DFT results

Compound & Case & Functional & Ionization potential [eV] \\
\hline
cubic strontium hafnate(210) surface & half a layer of SrO termination above HfO$_{2}$, from the bulk band edges & DFT-r2SCAN & 4.78 \\